Formula & Symmetry & Theory & Cell volume per atom [Å^3/atom] \\
\hline
Sr5Ca3Ru2N8 & P1 & SevenNet-0 (machine-learned potential) & 17.8 \\
Hf2 S1 Se2 Te1 & No. 156 & r2SCAN+rVV10 & 25.8 \\